Computed values

low-density a-InGaZnO4 model with ρ = 5.24 g·cm⁻³, H atom (neighbours Zn at 1.69 Å (which has 4 O), In at 2.18 Å (5 O); nearest O at 2.27 and 2.44 Å) with the most spin in its sphere at interstitial H (charge 0; as H on metal; nearest metals Zn at 1.7 Å, In at 2.2 Å, Zn at 2.5 Å, Ga at 2.8 Å and In at 3.1 Å) / LAK on r²SCAN geometries (remark: a learned potential made the glass; the structure isn't a minimum in HSE06; this form is never the stable one in HSE06) / ¹H isotropic hyperfine coupling constant: 695 MHz / principal value of A(¹H) with the smallest magnitude: 691 MHz / ¹H hyperfine coupling tensor principal component (intermediate in magnitude): 695 MHz / ¹H hyperfine interaction along the principal axis of strongest coupling: 699 MHz